First-principles data

rhombohedral InSnSb [R3m], Pt on the In site (site 1 of 2), substituted fraction x = 1/8 by PBEsol → substitution energy -0.31 eV
InAs by PBE0-1/3 → theoretical largest gap near EF 1.555 eV, theoretical gap between the highest occupied and lowest unoccupied levels 1.555 eV; vs measured: band gap = 0.36 eV (cubic, 300 K)